{"formula": "Y₃PtIn₅", "sg": "P-62m", "xc": "DFT-LDA", "remark": "doubtful: it includes the strain energy of another functional's geometry", "formation enthalpy [eV/atom]": -0.73}
{"formula": "Au₄Ag₅In(100) slab", "sg": "C2/m", "case": "film 14.5 angstroms in thickness", "xc": "HSE12", "density of states within about 0.2 eV of the Fermi energy [states/eV per atom]": 0.244}
{"formula": "Pd₂SeS₃", "sg": "Pc", "case": "neutral V_Se center, 24-atom cell, chemical potentials of the pure elements", "xc": "rVV10", "E_f [eV]": 1.84}
{"formula": "CsPb₂Cl₅(100) slab", "sg": "Immm", "case": "film 4.3 angstroms in thickness", "xc": "r²SCAN", "ionization energy [eV]": 6.49}
{"formula": "PtAuAgZn", "sg": "P4mm", "xc": "r²SCAN", "cell length a [Å]": 2.891, "unit-cell edge length c [Å]": 7.563}
{"formula": "ZrIrCu", "sg": "Cmcm", "xc": "MACE-MPA-0 (machine-learned potential)", "bulk modulus K [GPa]": 164}
{"formula": "Ni6Zn2C", "sg": "Fm-3m", "case": "neutral Ni vacancy, 36-atom cell", "xc": "HSE", "density of states within about 0.4 eV of the Fermi energy [states/eV per atom]": 0.179}
{"formula": "TiNbCN", "sg": "I4₁md", "case": "Ta_Nb center, 1/8 substitution", "xc": "r²SCAN", "cell length a [Å]": 4.360, "unit-cell edge length c [Å]": 8.786, "avg. dopant–NN distance (6 neighbors) [Å]": 2.181, "volume change per atom [%]": -0.060}
{"formula": "Sc₄Al₃N₇", "sg": "Cm", "case": "neutral V_Al center (site 1 of 3), 42-atom cell, chemical potentials of the pure elements", "xc": "GGA-PBEsol", "remark": "doubtful", "E_f [eV]": 7.77}
{"formula": "Co(0001) slab", "sg": "R-3m", "case": "film 22.6 angstroms in thickness", "observed": "Co (phase not stated): mean surface energy 1.95 J/m² (at melting point)", "xc": "PET-OMat-S (machine-learned potential)", "surface energy [J/m^2]": 2.20}
{"formula": "InAl₃PAs₃", "sg": "P3m1", "case": "neutral V_As center (site 2 of 3), 32-atom host supercell", "xc": "GGA-PBEsol", "remark": "doubtful: the moment doesn't fit the electron count, so bands are partly filled on this k-mesh", "calculated occupied-unoccupied gap [eV]": 0.000}
{"formula": "Hf₂Nb₂CN₂(100) slab", "sg": "Imm2", "case": "film 4.4 angstroms in thickness", "xc": "r²SCAN", "work function φ [eV]": 3.15}
{"formula": "PbCdSe₂", "sg": "R3m", "case": "P_Se center (3-fold site), 1/14 substitution", "xc": "optB86b-vdW", "M_tot per cell [μB]": 0.900, "maximum site-projected spin moment [μB]": 0.215}
{"formula": "rock-salt ScS", "case": "La_Sc center, 1/16 substitution", "xc": "r²SCAN", "cell length a [Å]": 5.262, "avg. dopant–NN distance (6 neighbors) [Å]": 2.769, "volume change per atom [%]": 3.064}
{"formula": "Hg₃SSe₂(100) slab", "sg": "Cmc2₁", "case": "film 19.2 angstroms in thickness", "xc": "HSE", "calculated lowest direct bandgap [eV]": 0.785}
{"formula": "RbCuO₂(100) slab", "sg": "C2/c", "case": "film 6.4 angstroms in thickness", "xc": "HSE", "calculated bandgap [eV]": 3.00}
{"formula": "Hf₄AlC₃", "sg": "P6₃/mmc", "xc": "r²SCAN-L", "remark": "doubtful: it includes the strain energy of another functional's geometry", "formation enthalpy [eV/atom]": -0.96}
{"formula": "ZnTa2O6", "sg": "P42/mnm", "case": "S substituting for O (site 1 of 2), 2.08% S", "observed": "undoped ZnTa2O6 (Pbcn): band gap 4.36 eV", "xc": "HSE", "calculated max. energy gap near EF [eV]": 3.539, "calculated occupied-unoccupied gap [eV]": 3.539}
{"formula": "C14 Laves phase TaCo₂", "case": "Zr_Co center (site 1 of 2), 1/24 substitution", "xc": "GGA-PBEsol", "density of states within about 0.4 eV of the Fermi energy [states/eV per atom]": 1.337, "spin polarisation of the electronic states near the Fermi level [%]": -4.07, "maximum site-projected spin moment [μB]": 0.725}
{"formula": "Pb₂CdS₃", "sg": "Immm", "xc": "r²SCAN", "formation enthalpy [eV/atom]": -0.67}
{"formula": "HfZr₄Ag", "sg": "P4/mmm", "case": "neutral V_Zr center (next to 4 Ag and 8 Zr), 24-atom host supercell", "xc": "r²SCAN+rVV10+SOC", "density of states within about 0.4 eV of the Fermi energy [states/eV per atom]": 1.105}
{"formula": "Pt₂Cu₁₃(010) slab", "sg": "P-1", "case": "film 10.7 angstroms in thickness", "xc": "SG4", "remark": "doubtful: it includes the strain energy of another functional's geometry", "surface energy [J/m^2]": 2.16}
{"formula": "Ti3MoRu2", "sg": "P4/mmm", "case": "(110) surface, 8.7 Å film", "xc": "BLYP", "work function φ [eV]": 3.62}
{"formula": "Sc₈P₃S₄", "sg": "C2/m", "case": "Se_P center (site 2 of 2), 1/6 substitution", "xc": "GGA-PBEsol", "substitution energy E_sub [eV]": -0.15}